Calculated properties

crystal & symmetry & theory & heat of formation [eV per atom] \\
\hline
Hf3Nb3CoSb2 & No. 189 & r2SCAN+rVV10 & -0.35 \\